DFT results

Q: What does LDA on r2SCAN+rVV10 geometries give for a free-standing (101) film of 8 cation layers cut from polar orthorhombic (Pca21) Hf0.5Zr0.5O2 (polar axis c, Hf and Zr in alternate planes, with 4 H2O taken up on each face per 37 Å² cell) (remark: not checked against measurements)?
A: The energy of the crystal that it was cut from relative to the bulk monoclinic (P21/c) phase is 43.3 meV per cation.

Q: What does PBEsol on r2SCAN+rVV10 geometries give for a free-standing HfO₂ slab (parent phase: polar orthorhombic Pca21, orientation: (101), cation layers: 8) (polar axis ∥ c, 1 O_ads (peroxide)/36 Å² on each face) (remark: not checked against measurements)?
A: The energy of the crystal that it was cut from relative to the bulk monoclinic (P21/c) phase is 60.0 meV per cation.

Q: What does r2SCAN+rVV10 give for a free-standing (110) film of 5 cation layers cut from cubic (Fm-3m) ZrO2 (bare, held to its symmetry) (remark: not checked against measurements)?
A: The energy of the crystal that it was cut from relative to the bulk monoclinic (P21/c) phase is 138.1 meV per cation.